Calculated properties

| Compound | System | Method | Remark | Result |
|---|---|---|---|---|
| non-crystalline Si<sub>3</sub>N<sub>4</sub> with 4.3 surface NH<sub>2</sub> and 4.3 surface NH per square nanometer | reaction C2H7ClNSi* + H* → C2H8ClNSi at a full inhibitor layer of dichlorodimethylsilane (bound by SiMe2Cl2 + H* → SiC2H6Cl* + HCl; 2.6 per nm²), slab cell with a surface area of 1.16 nm² | HSE06-D3(BJ)//r2SCAN+rVV10 | r2SCAN+rVV10 missed its lab check on layers' densities and losses; its edge-sharing tetrahedra may be unusually reactive; one patch of a glass that a learned potential made; the products lie above the transition state; the slab has a lower form | barrier height 2.40 eV |
| amorphous Al<sub>2</sub>O<sub>3</sub> film surface with an areal OH density of 7.2/nm² | reaction [C2H5S]* + MoO2Cl2 → Cl* + [C2H5S]MoO2Cl at a full inhibitor layer of ethanethiol (bound by EtSH + OH* → C2H5S* + H2O; 4.5 per nm²), slab cell with a surface area of 1.11 nm² | r2SCAN+rVV10 | not checked against measurements; one patch of a glass that a learned potential made; the slab has a lower form | transition-state energy relative to the separated reactants -0.47 eV; energy barrier with respect to the adsorbed state 0.53 eV; reaction energy to the adsorbed products, relative to the separated reactants -1.13 eV; energy of the separated products relative to the separated reactants -0.24 eV |